| compound | symmetry | method | remark | adsorption energy of H less that of S by r2SCAN [eV] |
|---|---|---|---|---|
| BaPd2Au3 | P6/mmm | r²SCAN | +1.01 eV on another face | 1.34 |
| Mg4Rh3Zn | I4/mmm | r²SCAN | +1.26 eV on another face | 1.77 |